Ag6Mo2O7F3Cl [P3m1], H substituting for O (site 2 of 3), 1 in 14 / r²SCAN / net spin moment of the cell 1 μB / largest spin moment on one atom 0.473 μB
monoclinic ThBaCs2S4 [P2/m, #10], neutral Ba vacancy (VBa), 32-atom cell / r2SCAN+D4 / net spin moment of the cell 1.999 μB / largest spin moment on one atom 0.266 μB
triclinic ordered Cd0.25Hg0.25Zn0.5Se [P1, #1], neutral Hg vacancy (VHg), 32-atom cell / r²SCAN (remark: doubtful: the moment doesn't fit the electron count, so bands are partly filled on this k-mesh) / net spin moment of the cell 0.502 μB / largest spin moment on one atom 0.100 μB
monoclinic LaSbO4 [C2/c, #15], P replacing O (PO) (4-fold site), 1 in 16 / r²SCAN / net spin moment of the cell 1 μB / largest spin moment on one atom 0.474 μB
rhombohedral SnB2TiO6 [R-3, #148], vanadium replacing Ti, 1 in 4 / AM05 / net spin moment of the cell 1 μB / largest spin moment on one atom 0.974 μB
layered perovskite Ta2SrK2O7, F replacing O (FO) (site 1 of 3), 1 in 14 / HSE (remark: doubtful) / net spin moment of the cell 0.000 μB / largest spin moment on one atom 0.000 μB
chalcopyrite GaAgS2 [I-42d, #122], Se replacing Ag (SeAg), 1 in 8 / mBEEF / net spin moment of the cell 0.999 μB / largest spin moment on one atom 0.436 μB
monoclinic Cd2CaCs2S4 [C2/m, #12], neutral Cd vacancy (VCd), 36-atom cell / DD-PBE0 (remark: doubtful) / net spin moment of the cell 2 μB
triclinic La3SbO3 [P-1, #2], Si replacing Sb (SiSb), 1 in 4 / r²SCAN (remark: doubtful) / net spin moment of the cell 0.333 μB / largest spin moment on one atom 0.117 μB
trigonal Be2MgN2 [P-3m1, #164], neutral N vacancy (VN), 45-atom cell / PBEsol+D3(BJ) / net spin moment of the cell 1 μB / largest spin moment on one atom 0.046 μB
cubic GaLiK2F6 [Fm-3m, #225], Zn replacing Ga (ZnGa), 1 in 4 / HSE / net spin moment of the cell 1 μB / largest spin moment on one atom 0.258 μB
trigonal HgAcO6I [P312, #149], neutral H interstitial (H_i), 27-atom cell / r²SCAN / net spin moment of the cell 1 μB / largest spin moment on one atom 0.272 μB
6H-SiC [P63mc, #186], Au replacing Si (AuSi) (site 3 of 3), 1 in 24 / v2-sregTM / net spin moment of the cell 1.016 μB / largest spin moment on one atom 0.200 μB
melilite-type CuBa2Ge2O7, N replacing O (NO) (next to 2 Ge), 1 in 28 / r2SCAN+rVV10 / net spin moment of the cell 5 μB / largest spin moment on one atom 0.717 μB
Cs2Sr2PAs [P4mm], neutral Cs vacancy (next to 1 P), 24-atom cell / DFT-LDA (remark: doubtful: the moment doesn't fit the electron count, so bands are partly filled on this k-mesh) / net spin moment of the cell 0.627 μB / largest spin moment on one atom 0.036 μB
tetragonal SnGe2N4 [I-42d, #122], neutral N vacancy (VN), 28-atom cell / r2SCAN+rVV10 / net spin moment of the cell 1 μB / largest spin moment on one atom 0.090 μB
monoclinic ordered LaTa0.5Nb0.5O4 [P2, #3], P replacing O (PO) (site 1 of 4), 6.25% P / r²SCAN / net spin moment of the cell 1 μB / largest spin moment on one atom 0.341 μB
ZrSHBr, neutral Br vacancy (VBr) in a sheet, 48-atom cell / GGA-PBEsol / net spin moment of the cell 1 μB / largest spin moment on one atom 0.075 μB
cubic Mg2SiO4 [Fd-3m, #227], Zn replacing Si (ZnSi), 1 in 8 / LDA+U / net spin moment of the cell 2 μB / largest spin moment on one atom 0.269 μB
Hf3SnS8 [P2/m], La substituting for Hf (site 1 of 2), 1 in 6 / rVV10 (remark: doubtful) / net spin moment of the cell 0.322 μB / largest spin moment on one atom 0.066 μB
orthorhombic KPO2F2 [Pnma, #62], Si replacing P (SiP), 1 in 4 / PBEsol+D3(BJ) / net spin moment of the cell 1 μB / largest spin moment on one atom 0.501 μB
hexagonal MoTe2, Li replacing Mo (LiMo), 1 in 8 / DFT-LDA (remark: doubtful: the moment doesn't fit the electron count, so bands are partly filled on this k-mesh) / net spin moment of the cell 1.369 μB / largest spin moment on one atom 0.283 μB
BiSeBr, Sb replacing Se (SbSe) in a sheet, 1 in 12 / r2SCAN+D3(BJ)-ATM / net spin moment of the cell 1 μB / largest spin moment on one atom 0.260 μB
orthorhombic B3Si [Imma, #74], Ni replacing Si (NiSi) (site 1 of 2), 1 in 8 / r²SCAN / net spin moment of the cell 2 μB / largest spin moment on one atom 0.846 μB
zircon-type VLuO4 [I41/amd, #141], Sr replacing Lu (Sr_Lu), 1 in 6 / WC (remark: doubtful: the moment doesn't fit the electron count, so bands are partly filled on this k-mesh) / net spin moment of the cell 0.847 μB / largest spin moment on one atom 0.069 μB
cubic CdFrCl3 [Pm-3m, #221], neutral Fr vacancy (VFr), 40-atom cell / HSE (remark: doubtful) / net spin moment of the cell 1 μB
monoclinic NbAlLu2O7 [Cm, #8], neutral native Nb interstitial (Nb_i), 33-atom cell / AK13 / net spin moment of the cell 1 μB / largest spin moment on one atom 0.720 μB
chalcopyrite CuGaSe2 [I-42d], Na substituting for Ga, 1 in 10 / r2SCAN+D3(BJ)-ATM (remark: doubtful: the moment doesn't fit the electron count, so bands are partly filled on this k-mesh) / net spin moment of the cell 1.185 μB / largest spin moment on one atom 0.066 μB
ordered MoS0.5SeTe0.5, Sb replacing Te (SbTe) in a sheet, 12.5% Sb / DFT-LDA / net spin moment of the cell 0.993 μB / largest spin moment on one atom 0.234 μB
4H-SnS2, Mn replacing Sn (MnSn), 1 in 18 / rVV10 / net spin moment of the cell 3 μB / largest spin moment on one atom 2.884 μB
In6GaAlN8 [Pm], neutral N interstitial, 32-atom cell / r2SCAN+rVV10 / net spin moment of the cell 1.031 μB / largest spin moment on one atom 0.344 μB
Mg3Zn5S5Te3 [P3m1], Sb substituting for S (site 5 of 5), 1 in 15 / mBEEF (remark: doubtful: the moment doesn't fit the electron count, so bands are partly filled on this k-mesh) / net spin moment of the cell 0.750 μB / largest spin moment on one atom 0.161 μB